DFT results

1. InGaZnO4 (P2/m), defect pair of a Sn-on-Ga substitution and a missing In atom, with an ordered cation distribution, In sublattice site surrounded by 6 O at 2.19 Å on average, net spin moment 2 μB when the charge is 0 and 1 μB when it is -1: DD-r2SCAN + one-dimensional multiphonon theory with HSE06 coupling (remark: one charge is never the lowest (negative U); the same atoms are lower as another defect; from an extrapolated curve; near or past the s-wave limit, so it only shows fast capture; such values missed their lab check badly, and real capture can be far faster) σ_p(T = 300 K) for direct multiphonon capture of a hole at a defect of charge -1 1.6e-14 cm²
2. β-Ga2O3 (C2/m), Ca on Ga's site next to a vacancy of O, on the O site with 3 Ga neighbours at a mean 1.91 Å and the Ga site with 6 O neighbours at a mean 2.00 Å, net spin 1 μB at charge +2 and 0 μB at charge +1, in a metastable form at charge +2: HSE06 + one-dimensional multiphonon theory (remark: the host also self-traps holes; the repulsion is overstated; such values missed their lab check badly, and real capture can be far faster) σ_p(T = 300 K) for direct multiphonon capture of a hole at a defect of charge +1 1.2e-21 cm², σ_p(T = 150 K) for direct multiphonon capture of a hole at a defect of charge +1 1.8e-24 cm², σ_p(T = 450 K) for direct multiphonon capture of a hole at a defect of charge +1 2.7e-20 cm², nonradiative hole capture coefficient at 300 K, direct multiphonon emission, for a centre initially in charge state +1 7.5e-15 cm³/s, E_a of the hole-capture cross-section σ_p(T) around 300 K (initial charge state q = +1) 0.22 eV
3. monoclinic HfO2 (P2_1/c), defect pair of a Sn-on-Hf substitution and a Ta-on-Hf substitution, net spin moment: 0 μB for charge -1, 1 μB for charge -2, metastable defect configuration for charge -1: DD-r2SCAN + one-dimensional multiphonon theory with HSE06 coupling (remark: such values missed their lab check badly, and real capture can be far faster) σ_n (direct multiphonon, 300 K, q = -1) 2.5e-16 cm²
4. monoclinic ZrO2 (P21/c), Cd on Zr's site, net spin 1 μB at charge +1 and 0 μB at charge 0: r2SCAN + one-dimensional multiphonon theory with HSE06 coupling (remark: the same atoms are lower as another defect; the host also self-traps holes; from an extrapolated curve; such values missed their lab check badly, and real capture can be far faster) σ_p(T = 300 K) for direct multiphonon capture of a hole at a defect of charge 0 2.8e-16 cm²
5. wurtzite GaN, defect pair of a Li-on-Ga substitution and a Sc-on-Ga substitution, total magnetic moment 1 μB for q = -1 and 0 μB for q = -2: HISS + one-dimensional multiphonon theory with HSE06 coupling (remark: from an extrapolated curve; other routes probably dominate; near or past the s-wave limit, so it only shows fast capture; such values missed their lab check badly, and real capture can be far faster) σ_p(T = 300 K) for direct multiphonon capture of a hole at a defect of charge -2 1.6e-14 cm²
6. β-Si3N4, Ta interstitial, total magnetic moment 2 μB for q = +3 and 3 μB for q = +2: r2SCAN + one-dimensional multiphonon theory with HSE06 coupling (remark: the repulsion is overstated; such values missed their lab check badly, and real capture can be far faster) σ_p(T = 300 K) for direct multiphonon capture of a hole at a defect of charge +2 7.5e-24 cm²